DFT results

At the r²SCAN level, Ca2PdSi2 [C2/m] shows a bare intraband plasma frequency ħω_p of 3.38 eV, a lowest bare plasma energy over all polarisations of 2.17 eV, a lowest volume plasmon energy E<sub>p</sub> of 13.90 eV, a solar absorptance of an opaque sample of 53 %, a T<sub>lum</sub> (film thickness 10 nm) of 34 % and a hyperbolic bandwidth of 0.00 eV.
At the r²SCAN level, Sr<sub>2</sub>Pd<sub>3</sub>In<sub>2</sub> [C2/m] shows a bare intraband plasma frequency ħω_p of 4.32 eV, a lowest bare plasma energy over all polarisations of 3.28 eV, a lowest volume plasmon energy E<sub>p</sub> of 10.15 eV, a Q<sub>LSP</sub> (−ε′/ε″) at 633 nm of 0.64, a solar absorptance of an opaque sample of 36 % and a T<sub>lum</sub> (film thickness 10 nm) of 40 %.
According to r²SCAN, Lu<sub>4</sub>NiGa<sub>12</sub> [Im-3m] has a bare intraband plasma frequency ħω_p of 3.42 eV, a lowest volume plasmon energy E<sub>p</sub> of 14.63 eV, a Q<sub>LSP</sub> (−ε′/ε″) at 633 nm of 0.19, a solar absorptance of an opaque sample of 31 %, a T<sub>lum</sub> (film thickness 10 nm) of 13 % and an average interband contribution to Im(ε) in the 800–2500 nm range of 69.
At the r²SCAN+rVV10 level, Ca3InBi2N [Immm] shows a bare intraband plasma frequency ħω_p of 1.53 eV, a lowest bare plasma energy over all polarisations of 1.26 eV, a lowest volume plasmon energy E<sub>p</sub> of 12.10 eV, a solar absorptance of an opaque sample of 62 %, a T<sub>lum</sub> (film thickness 10 nm) of 36 % and a hyperbolic bandwidth of 0.00 eV.
According to r²SCAN, NdMn<sub>12</sub> [I-4m2] has a bare intraband plasma frequency ħω_p of 1.18 eV, a lowest bare plasma energy over all polarisations of 0.89 eV, a lowest volume plasmon energy E<sub>p</sub> of 13.00 eV, a solar absorptance of an opaque sample of 47 %, a T<sub>lum</sub> (film thickness 10 nm) of 28 % and a hyperbolic bandwidth of 0.00 eV.
According to r²SCAN, Sm<sub>3</sub>Os [Pnma] has a bare intraband plasma frequency ħω_p of 2.05 eV, a lowest bare plasma energy over all polarisations of 1.94 eV, a lowest volume plasmon energy E<sub>p</sub> of 12.88 eV, a solar absorptance of an opaque sample of 42 %, a T<sub>lum</sub> (film thickness 10 nm) of 20 % and a hyperbolic bandwidth of 0.00 eV.
According to r²SCAN, La<sub>2</sub>Co<sub>2</sub>Si [C2/c] has a bare intraband plasma frequency ħω_p of 1.51 eV, a lowest bare plasma energy over all polarisations of 1.26 eV, a lowest volume plasmon energy E<sub>p</sub> of 13.28 eV, a solar absorptance of an opaque sample of 41 %, a T<sub>lum</sub> (film thickness 10 nm) of 16 % and a hyperbolic bandwidth of 0.00 eV.
At the r²SCAN level, YRuCu [Imma] shows a bare intraband plasma frequency ħω_p of 4.27 eV, a lowest bare plasma energy over all polarisations of 3.48 eV, a lowest volume plasmon energy E<sub>p</sub> of 13.30 eV, a Q<sub>LSP</sub> (−ε′/ε″) at 633 nm of 0.11, a solar absorptance of an opaque sample of 38 % and a T<sub>lum</sub> (film thickness 10 nm) of 18 %.